{"compound": "orthorhombic Hg3Se2S", "space_group": "Cmc2_1", "method": "r²SCAN+rVV10", "G [GPa]": 12.4, "tensile modulus [GPa]": 34.7, "Poisson's ratio (μ)": 0.40, "ρ [g cm⁻³]": 7.87, "inverse volume compressibility [GPa]": 55.3, "universal elastic anisotropy index": 0.34}
{"compound": "cubic ScAuZnIn", "space_group": "F-43m", "method": "r2SCAN", "small-sphere absorption in water over the 400–700 nm range [μm²/μm³]": 16, "small-sphere absorption in water over the 700–1350 nm range [μm²/μm³]": 3.7}
{"compound": "orthorhombic Nd3MoO7", "space_group": "P2_12_12_1", "method": "r²SCAN+U", "total magnetic moment μ_tot excluding 4f electrons [μB per formula unit]": 0.00}
{"compound": "monoclinic C16H16Np", "space_group": "P2_1/c", "method": "HSE06", "calculated smallest direct band-gap energy Eg,dir [eV]": 2.83}
{"compound": "orthorhombic Y2Fe3B6", "space_group": "Cmmm", "method": "r2SCAN", "largest spin magnetic moment in an atom-centered sphere [μ_B]": 2.26}
{"compound": "SrCu2GaS4", "space_group": "I-42m", "method": "r2SCAN", "centroid of the occupied S 3p PDOS (EF = 0) [eV]": -3.28}
{"compound": "orthorhombic BaMg2MnTe4", "space_group": "Cmcm", "method": "r²SCAN+rVV10", "5p-projected electron count per Te site in the occupied bands": 5.2, "centre of gravity of the occupied Te 5p states with respect to the top of the valence band [eV]": -2.07}
{"compound": "orthorhombic LaMgNiAl", "space_group": "Amm2", "method": "r2SCAN", "bulk modulus B0 [GPa]": 66}